Calculated properties

the zirconium iridium germanide ZrIrGe (space group #62) was studied in r2SCAN, where its interband imaginary permittivity ε″ at 3 eV equals 16 and its interband imaginary permittivity ε″ at 5 eV equals 12. Nb4Au (space group Fmmm) was studied in r2SCAN, where its real dielectric function ε_1(633 nm) equals -9.0 and its imaginary permittivity ε″ at 633 nm equals 22.